Calculated properties

compound	space group	method	electric field gradient V_zz at Rb [×10²¹ V/m²]	quadrupole asymmetry parameter for rubidium	magnitude of C_Q(Rb) [MHz]	maximum rubidium nuclear quadrupole resonance (NQR) frequency [MHz]	electric field gradient V_zz at Sr [×10²¹ V/m²]	quadrupole asymmetry parameter for strontium
RbSrFe2Br8	P1	r2SCAN+U+rVV10	1.50	0.87	4.84	2.71	2.52	0.95